Q: What does hybrid DFT (HSE06) give for CrMnAl2 (P4/mmm)?
A: The net magnetization is 1.79 μB per atom.

Task: estimate the GAM result for Sn₃Ag₄Ba₂As (P4̄m2).
Answer: heat of formation -0.12 eV per atom